{"compound": "NaCa2ScO4", "space_group": "Fmm2, orthorhombic", "method": "r²SCAN", "ΔH_f [eV atom⁻¹]": -3.11}
{"compound": "Sr2Ge2Bi", "space_group": "Cmmm, orthorhombic", "method": "PBEsol with the coupling to phonons", "γ [mJ/(mol K²)]": 7.88}
{"compound": "NaMg4(AsO4)3", "space_group": "I-42d, tetragonal", "method": "r²SCAN", "piezoelectric d coefficient for hydrostatic loading [pC/N]": 0.0, "max. piezoelectric shear coefficient d_shear [pC/N]": 2.3, "maximum thickness-shear electromechanical coupling coefficient k² [%]": 0.6}
{"compound": "CoZnSn2", "space_group": "P-3m1", "method": "r²SCAN", "atomic volume [Å3/atom]": 18.7}
{"compound": "Heusler Pd2ZrAl", "space_group": "Fm-3m, cubic", "method": "r²SCAN", "ΔH_f [eV atom⁻¹]": -0.83}
{"compound": "BiGa(BO3)2", "space_group": "C2, monoclinic", "method": "r²SCAN", "ΔH_f [eV atom⁻¹]": -2.15}
{"compound": "Sr5Sn3", "space_group": "I4/mcm, tetragonal", "method": "r2SCAN, from the Fermi surface", "average plasma frequency [eV]": 0.56}
{"compound": "lithium gallium hydride (LiGaH4)", "space_group": "Cmcm, orthorhombic", "method": "G0W0@r2SCAN (with r2SCAN's spin-orbit coupling added)", "minimum vertical band gap from one-shot GW with spin-orbit coupling [eV]": 7.90, "calculated direct QP gap minus fundamental QP gap (G_0W_0, SOC included) [eV]": 0.76}